Calculated properties

formula & space group & theory & result \\
\hline
La$_5$In$_2$Te$_2$ & Cmce & r2SCAN+rVV10 & La 5d orbital occupancy per atom 2.1; barycentre of the filled part of the La 5d band referenced to the Fermi energy -1.84 eV; La 4f orbital occupancy per atom 0.1; barycentre of the filled part of the La 4f band referenced to the Fermi energy -1.52 eV; In 5s orbital occupancy per atom 1.1; barycentre of the filled part of the In 5s band referenced to the Fermi energy -5.28 eV \\
CdBeS2 & Pmc21 & DFT (r2SCAN) & E$_{hull}$ 63 meV atom⁻¹; cohesive energy E$_c$ 3.65 eV/atom; theoretical density 4.00 g/cc \\
SrAuScTe$_3$ & Pnma & r2SCAN+rVV10 & modulus of the scandium nuclear quadrupole coupling e²Qq/h 7.21 MHz; highest-frequency Sc NQR line 1.53 MHz \\
LaSc$_4$Al$_5$ & P4/mmm & DFT (r2SCAN) & enthalpy of formation -0.44 eV/atom \\
Y$_5$SnSe$_4$ & I4/m & r2SCAN+rVV10 & unscreened Drude plasma frequency ħω_p 4.54 eV; minimum principal-axis bare plasma energy ħω_p,min 4.37 eV; first (lowest) plasmon energy 16.37 eV; percentage of solar radiation absorbed by an opaque slab 51 %; daylight transmittance of a 10 nm film 53 %; spectral extent of optical hyperbolicity 0.00 eV \\
MgAg$_{12}$In$_3$ & P4/mmm & DFT (r2SCAN) & Ag 4d orbital occupancy per atom 9.8; barycentre of the filled part of the Ag 4d band referenced to the Fermi energy -5.11 eV; In 5s orbital occupancy per atom 1.4; barycentre of the filled part of the In 5s band referenced to the Fermi energy -5.94 eV; In 5p orbital occupancy per atom 2.6; barycentre of the filled part of the In 5p band referenced to the Fermi energy -3.33 eV \\
BaMoSbO6 & P312 & r2SCAN+U & enthalpy of formation -2.25 eV/atom \\
trirutile ZnTa$_2$O$_6$ & - & DFT (r2SCAN) & modulus of the tantalum nuclear quadrupole coupling e²Qq/h 752 MHz; highest-frequency Ta NQR line 158 MHz \\
orthorhombic BaI$_2$ & - & r2SCAN shifted to the HSE06 gap with spin–orbit coupling & threshold energy for direct absorption of 1 per micrometer 4.52 eV; computed absorption threshold measured from the band-gap energy 0.65 eV; threshold energy for direct absorption of 10 per micrometer 5.00 eV; 589 nm absorption coefficient due to k-conserving transitions 0.00 per μm; ideal PCE at 0.5 μm absorber thickness (direct transitions only) 0.0 % \\
Mn2RhTe6 & P-31m & r2SCAN+rVV10 & largest local spin moment inside an integration sphere 3.60 μ_B \\
PrPS$_4$ & I4$_1$/acd & DFT (r2SCAN) & energy separation between the two highest valence bands 0.00 eV \\
Ba2Zn2O2TeSe & P3m1 & DFT (r2SCAN) & Te 5s orbital occupancy per atom 1.9; band center ε_5s − E$_{VBM}$ of occupied Te states -10.62 eV; Te 5p orbital occupancy per atom 5.2; band center ε_5p − E$_{VBM}$ of occupied Te states -1.98 eV; Se 4p orbital occupancy per atom 5.2; band center ε_4p − E$_{VBM}$ of occupied Se states -2.48 eV \\
Tl$_3$Y$_2$ScS$_6$ & C2/m & hybrid DFT (HSE06) & computed E$_g$ (direct) 2.41 eV; computed band-gap energy (incl. SOC) 1.66 eV; computed spin-orbit-corrected direct band-gap energy 2.17 eV \\
Ag$_6$Zn$_3$Ga$_2$ & P$\bar{1}$ & DFT (r2SCAN) & enthalpy of formation 0.00 eV/atom \\
Ba$_2$As$_3$O$_6$Br & P2$_1$/m & r2SCAN shifted to the HSE06 gap & threshold energy for direct absorption of 1 per micrometer 4.95 eV; computed absorption threshold measured from the band-gap energy 0.17 eV; threshold energy for direct absorption of 10 per micrometer 5.27 eV; 589 nm absorption coefficient due to k-conserving transitions 0.00 per μm; ideal PCE at 0.5 μm absorber thickness (direct transitions only) 0.0 % \\
Fe$_{13}$Ge$_2$ & P$\bar{1}$ & DFT (r2SCAN) & elastic stiffness constant C$_{24}$ -17.4 GPa; elastic stiffness constant C$_{25}$ 7.7 GPa; elastic stiffness constant C$_{26}$ 32.8 GPa; elastic stiffness constant C$_{34}$ 5.4 GPa; elastic stiffness constant C$_{35}$ -38.9 GPa; elastic stiffness constant C$_{36}$ -0.4 GPa \\
BaRh2P4 & I4/mmm & DFT (r2SCAN) & ρλ product along the least favorable axis 25.6 ×10⁻¹⁶ Ω m² \\
Tl$_3$Pu$_2$TiS$_6$ & C2/m & DFT (r2SCAN) & conduction-band effective mass 6.00 m_0 \\
Th3Tl5 & Cmcm & DFT (r2SCAN) & density of states at the Fermi energy 0.53 per eV per atom \\
Y$_2$AcS$_4$ & Cmcm & DFT (r2SCAN) & Fermi-level density of states g(E$_F$) in the presence of SOC 0.26 per eV per atom \\
Cs$_2$CuPuBr$_6$ & C2/m & r2SCAN+rVV10 & Cu–Br nearest-neighbor distance 2.35 Å; Pu–Br nearest-neighbor distance 2.85 Å; Cs–Br nearest-neighbor distance 3.70 Å \\
Cu2HfSe3 & C2/m & DFT (r2SCAN) & elastic stiffness constant C$_{11}$ 111 GPa; elastic stiffness constant C$_{12}$ 35.2 GPa; elastic stiffness constant C$_{13}$ 33.1 GPa; elastic stiffness constant C$_{22}$ 117 GPa; elastic stiffness constant C$_{23}$ 36.3 GPa; elastic stiffness constant C$_{33}$ 79.0 GPa \\
Ba$_2$PdAl$_7$ & P$\bar{4}$m2 & DFT (r2SCAN) & 450 nm reflectance 58 %; 550 nm reflectance 60 %; 633 nm reflectance 58 %; 650 nm reflectance 57 % \\
SrMg$_2$Ga$_2$ & I4/mmm & DFT (r2SCAN) & Im ε$_{inter}$ at ħω = 3 eV 8.9; Im ε$_{inter}$ at ħω = 5 eV 4.0 \\